According to harmonic transition-state theory on RPBE//rev-vdW-DF2, the surface reaction AlClI<sub>3</sub>* → AlClI<sub>2</sub>* + I* on the Al-terminated γ-TiAl(110) surface (remark: only an estimate, as no saddle converged) has a log10 of the backward rate constant in s⁻¹ (300 °C, per site at unit coverages) of 1.8.
According to harmonic transition-state theory on RPBE//rev-vdW-DF2, the reaction SiCl3CH3* → CH3* + SiCl3* on Si-terminated C49-TiSi2(021) (axes a < c < b) has a log10 of the backward rate constant in s⁻¹ (300 °C, per site at unit coverages) of -7.5 and a log10 of the reaction probability per collision from the gas (300 °C) of -24.7.
At the harmonic transition-state theory on RPBE//rev-vdW-DF2 level, the splitting of CoH(PF<sub>3</sub>)<sub>4</sub>* into CoH(PF<sub>3</sub>)<sub>3</sub>* and PF<sub>3</sub>* on the CoSi<sub>2</sub>(111) surface with silicon as the outermost layer shows a log10 of the backward rate constant in s⁻¹ (300 °C, per site at unit coverages) of -6.1 and a log10 of the reaction probability per collision from the gas (300 °C) of -21.9.
According to harmonic transition-state theory on optB88-vdW//rev-vdW-DF2, the reaction RuI2* → RuI* + I* on Ru(0001) (remark: the same calculation in rev-vdW-DF2 missed its lab check on barriers; a pose with a barely broken bond is lower) has a log10 of the backward rate constant in s⁻¹ (300 °C, per site at unit coverages) of 11.2.
According to harmonic transition-state theory on rev-vdW-DF2, MoO<sub>2</sub>(C<sub>2</sub>H<sub>4</sub>)I(a) → MoO<sub>2</sub>I(a) + C<sub>2</sub>H<sub>4</sub>(a) on the molybdenum (110) surface (remark: this method missed its lab check on barriers; a bond is so stretched that an adsorbate may be little more than its pieces) has a log10 of the backward rate constant in s⁻¹ (300 °C, per site at unit coverages) of 3.1.
At the harmonic transition-state theory on RPBE//rev-vdW-DF2 level, the reaction AlFI* → AlI* + F* on Al/Co-terminated CoAl(110) shows a log10 of the backward rate constant in s⁻¹ (300 °C, per site at unit coverages) of 11.8.
At the harmonic transition-state theory on r2SCAN+rVV10//rev-vdW-DF2 level, *Al(CH<sub>3</sub>)<sub>3</sub>Cl → *Al(CH<sub>3</sub>)<sub>3</sub> + *Cl over W(110) (remark: the same calculation in rev-vdW-DF2 missed its lab check on barriers; the barrier may be far too high, as the path may not begin at the reactant's lowest pose; further bonds break past the saddle) shows a log10 of the backward rate constant in s⁻¹ (300 °C, per site at unit coverages) of 0.1.
According to harmonic transition-state theory on r2SCAN+rVV10//rev-vdW-DF2, the reaction AlH2(acac)* → AlH(acac)* + H* on Ir(111) (acac: acetylacetonate) (remark: the same calculation in rev-vdW-DF2 missed its lab check on barriers) has a log10 of the backward rate constant in s⁻¹ (300 °C, per site at unit coverages) of 12.3 and a log10 of the reaction probability per collision from the gas (300 °C) of 0.0.
At the harmonic transition-state theory on RPBE//rev-vdW-DF2 level, *CH<sub>3</sub>CH<sub>2</sub>CH<sub>3</sub> → *CH<sub>3</sub>CHCH<sub>3</sub> + *H on the Ni/Si-terminated NiSi(111) facet shows a log10 of the backward rate constant in s⁻¹ (300 °C, per site at unit coverages) of -3.5 and a log10 of the reaction probability per collision from the gas (300 °C) of -15.8.
At the harmonic transition-state theory on RPBE//rev-vdW-DF2 level, the decomposition of surface-bound C<sub>2</sub>H<sub>6</sub> to 2 surface-bound CH<sub>3</sub> fragments on aluminum/scandium-terminated Al<sub>3</sub>Sc(111) shows a log10 of the backward rate constant in s⁻¹ (300 °C, per site at unit coverages) of -4.5 and a log10 of the reaction probability per collision from the gas (300 °C) of -24.6.
According to harmonic transition-state theory on RPBE//rev-vdW-DF2, SiH<sub>3</sub>Br* → SiH<sub>2</sub>Br* + H* on the Si-terminated (10-11) surface of hexagonal MoSi<sub>2</sub> (remark: the saddle is mainly another motion than the bond's breaking; further bonds break past the saddle) has a log10 of the backward rate constant in s⁻¹ (300 °C, per site at unit coverages) of 5.1 and a log10 of the reaction probability per collision from the gas (300 °C) of -8.0.
At the harmonic transition-state theory on RPBE//rev-vdW-DF2 level, the reaction 2 NH2* → NH3* + NH* on Mo/N-terminated β-Mo2N(001) (remark: the program warned about an electronic state; the barrier may be too low, as DFT didn't follow the whole path) shows a log10 of the backward rate constant in s⁻¹ (300 °C, per site at unit coverages) of 6.7.
According to harmonic transition-state theory on optB88-vdW//rev-vdW-DF2, H<sub>2</sub>_ads + I_ads -> HI_ads + H_ads on TaSi<sub>2</sub>(10-12) (Si-terminated) (remark: the same calculation in rev-vdW-DF2 missed its lab check on barriers) has a log10 of the backward rate constant in s⁻¹ (300 °C, per site at unit coverages) of 9.6.
According to harmonic transition-state theory on optB88-vdW//rev-vdW-DF2, the reaction H2* → 2 H* on Rh(111) precovered with 3.0 PF3 per nm² (1.01 nm² cell) (remark: the same calculation in rev-vdW-DF2 missed its lab check on clean surfaces' barriers) has a log10 of the backward rate constant in s⁻¹ (300 °C, per site at unit coverages) of 9.6 and a log10 of the reaction probability per collision from the gas (300 °C, if the layer doesn't block it) of 0.0.
At the harmonic transition-state theory on r2SCAN+rVV10//rev-vdW-DF2 level, the step Cu(CH<sub>3</sub>N(CH<sub>3</sub>)CH<sub>2</sub>C(CH<sub>3</sub>)O)* → Cu* + CH<sub>3</sub>N(CH<sub>3</sub>)CH<sub>2</sub>C(CH<sub>3</sub>)O* on the Al-terminated θ-CuAl<sub>2</sub>(001) surface (remark: the same calculation in rev-vdW-DF2 missed its lab check on barriers; the surface itself rearranges; the saddle has no imaginary mode on a rigid slab) shows a log10 of the backward rate constant in s⁻¹ (300 °C, per site at unit coverages) of 5.0.
According to harmonic transition-state theory on optB88-vdW//rev-vdW-DF2, the reaction NH3* + O* → NH2* + OH* on Si-terminated IrSi(011) (axes b < a < c) (remark: the same calculation in rev-vdW-DF2 missed its lab check on barriers; the saddle is mainly another motion than the bond's breaking) has a log10 of the backward rate constant in s⁻¹ (300 °C, per site at unit coverages) of 2.3.
At the harmonic transition-state theory on r2SCAN+rVV10//rev-vdW-DF2 level, the reaction Co(cyclo[CCHCHCHCH])* → Co* + cyclo[CCHCHCHCH]* on Co/Si-terminated CoSi(100) precovered with 15.4 Si per nm² (cell cross-section 1.17 nm^2) (remark: the same calculation in rev-vdW-DF2 missed its lab check on clean surfaces' barriers; the surface itself rearranges; the layer rearranges into a higher form than its reference, and a lower one may exist; the barrier may be too high, as the path starts above the reactants' lowest state; the saddle has no imaginary mode on a rigid slab; the slab's lower magnetic state isn't used) shows a log10 of the backward rate constant in s⁻¹ (300 °C, per site at unit coverages) of -8.4.
According to harmonic transition-state theory on RPBE//rev-vdW-DF2, the reaction AlH(CH3)* → Al(CH3)* + H* on Al/Ir-terminated IrAl(110) has a log10 of the backward rate constant in s⁻¹ (300 °C, per site at unit coverages) of 11.0.
At the harmonic transition-state theory on optB88-vdW//rev-vdW-DF2 level, the reaction COH* → OH* + C* on Si-terminated PtSi(011) (axes b < a < c) (remark: the same calculation in rev-vdW-DF2 missed its lab check on barriers) shows a log10 of the backward rate constant in s⁻¹ (300 °C, per site at unit coverages) of -6.4.
According to harmonic transition-state theory on optB88-vdW//rev-vdW-DF2, *Al(CH<sub>3</sub>)<sub>3</sub>I → *Al(CH<sub>3</sub>)<sub>3</sub> + *I over Cu(111) (remark: the same calculation in rev-vdW-DF2 missed its lab check on barriers; only an estimate, as no saddle converged) has a log10 of the backward rate constant in s⁻¹ (300 °C, per site at unit coverages) of 10.2.
According to harmonic transition-state theory on r2SCAN+rVV10//rev-vdW-DF2, the reaction TiF4* + AlCl2* → AlCl2F* + TiF3* on the Al-terminated Al3Ti(110) surface (remark: the same calculation in rev-vdW-DF2 missed its lab check on barriers; may include the slab's own magnetism) has a log10 of the backward rate constant in s⁻¹ (300 °C, per site at unit coverages) of 9.9.